DFT results

According to r²SCAN+U shifted to the HSE06 gap, FePaGe₂O₈ (I4̄m2, #119) has an optical absorption edge at 1 μm⁻¹ (direct transitions only) of 3.67 eV, a theoretical offset of the absorption onset above the band gap of 0.07 eV, an optical absorption edge at 10 μm⁻¹ (direct transitions only) of 3.78 eV, a direct absorption coefficient at 589 nm of 0.00 per μm and a photovoltaic efficiency limit of a 0.5 μm film from direct optical transitions of 0.6 %.
At the r²SCAN shifted to the HSE06 gap level, MgSO₃ (Pnma, #62) shows an optical absorption edge at 1 μm⁻¹ (direct transitions only) of 7.12 eV, a theoretical offset of the absorption onset above the band gap of 0.47 eV, an optical absorption edge at 10 μm⁻¹ (direct transitions only) of 7.41 eV, a direct absorption coefficient at 589 nm of 0.00 per μm and a photovoltaic efficiency limit of a 0.5 μm film from direct optical transitions of 0.0 %.
At the r²SCAN+rVV10 shifted to the HSE06 gap level, SrCd₂Br₆·8H₂O (P2₁2₁2, #18) shows an optical absorption edge at 1 μm⁻¹ (direct transitions only) of 4.57 eV, a theoretical offset of the absorption onset above the band gap of 0.23 eV, an optical absorption edge at 10 μm⁻¹ (direct transitions only) of 5.20 eV, a direct absorption coefficient at 589 nm of 0.00 per μm and a photovoltaic efficiency limit of a 0.5 μm film from direct optical transitions of 0.0 %.
According to r²SCAN shifted to the HSE06 gap, FrSbF6 (R-3) has an optical absorption edge at 1 μm⁻¹ (direct transitions only) of 8.02 eV, a theoretical offset of the absorption onset above the band gap of 0.41 eV, an optical absorption edge at 10 μm⁻¹ (direct transitions only) of 8.37 eV, a direct absorption coefficient at 589 nm of 0.00 per μm and a photovoltaic efficiency limit of a 0.5 μm film from direct optical transitions of 0.0 %.
According to r²SCAN shifted to the HSE06 gap with spin–orbit coupling, Fr₃ThF₇ (Cm, #8) has an optical absorption edge at 1 μm⁻¹ (direct transitions only) of 7.53 eV, a theoretical offset of the absorption onset above the band gap of 0.52 eV, an optical absorption edge at 10 μm⁻¹ (direct transitions only) of 8.48 eV, a direct absorption coefficient at 589 nm of 0.00 per μm and a photovoltaic efficiency limit of a 0.5 μm film from direct optical transitions of 0.0 %.
At the r²SCAN+rVV10 shifted to the HSE06 gap level, CsAgSnCl₆ (P312, #149) shows an optical absorption edge at 1 μm⁻¹ (direct transitions only) of 3.55 eV, a theoretical offset of the absorption onset above the band gap of 0.25 eV, an optical absorption edge at 10 μm⁻¹ (direct transitions only) of 5.22 eV, a direct absorption coefficient at 589 nm of 0.00 per μm and a photovoltaic efficiency limit of a 0.5 μm film from direct optical transitions of 0.6 %.
According to r²SCAN+rVV10 shifted to the HSE06 gap, RbBe₂Br₅ (C2, #5) has an optical absorption edge at 1 μm⁻¹ (direct transitions only) of 6.16 eV, a theoretical offset of the absorption onset above the band gap of 0.09 eV, an optical absorption edge at 10 μm⁻¹ (direct transitions only) of 6.89 eV, a direct absorption coefficient at 589 nm of 0.00 per μm and a photovoltaic efficiency limit of a 0.5 μm film from direct optical transitions of 0.0 %.
According to r²SCAN+U shifted to the HSE06 gap, LiV(PO₄)F (P1̄, #2) has an optical absorption edge at 1 μm⁻¹ (direct transitions only) of 3.40 eV, a theoretical offset of the absorption onset above the band gap of 0.04 eV, an optical absorption edge at 10 μm⁻¹ (direct transitions only) of 5.25 eV, a direct absorption coefficient at 589 nm of 0.00 per μm and a photovoltaic efficiency limit of a 0.5 μm film from direct optical transitions of 1.0 %.
According to r²SCAN+U shifted to the HSE06 gap, NaMnF₄ (P2₁/c, #14) has an optical absorption edge at 1 μm⁻¹ (direct transitions only) of 3.94 eV, a theoretical offset of the absorption onset above the band gap of 0.04 eV, an optical absorption edge at 10 μm⁻¹ (direct transitions only) of 4.14 eV, a direct absorption coefficient at 589 nm of 0.00 per μm and a photovoltaic efficiency limit of a 0.5 μm film from direct optical transitions of 0.0 %.
At the r²SCAN shifted to the HSE06 gap level, K2In2GeO6 (C2/m) shows an optical absorption edge at 1 μm⁻¹ (direct transitions only) of 4.60 eV, a theoretical offset of the absorption onset above the band gap of 0.66 eV, an optical absorption edge at 10 μm⁻¹ (direct transitions only) of 5.12 eV, a direct absorption coefficient at 589 nm of 0.00 per μm and a photovoltaic efficiency limit of a 0.5 μm film from direct optical transitions of 0.0 %.
At the r²SCAN+rVV10 shifted to the HSE06 gap level, CsRbTl2Cl8 (I-4) shows an optical absorption edge at 1 μm⁻¹ (direct transitions only) of 3.87 eV, a theoretical offset of the absorption onset above the band gap of 0.01 eV, an optical absorption edge at 10 μm⁻¹ (direct transitions only) of 4.18 eV, a direct absorption coefficient at 589 nm of 0.00 per μm and a photovoltaic efficiency limit of a 0.5 μm film from direct optical transitions of 0.1 %.
According to r²SCAN+rVV10 shifted to the HSE06 gap, Cs₂LiNbS₄ (P1̄, #2) has an optical absorption edge at 1 μm⁻¹ (direct transitions only) of 3.51 eV, a theoretical offset of the absorption onset above the band gap of 0.11 eV, an optical absorption edge at 10 μm⁻¹ (direct transitions only) of 3.63 eV, a direct absorption coefficient at 589 nm of 0.00 per μm and a photovoltaic efficiency limit of a 0.5 μm film from direct optical transitions of 1.2 %.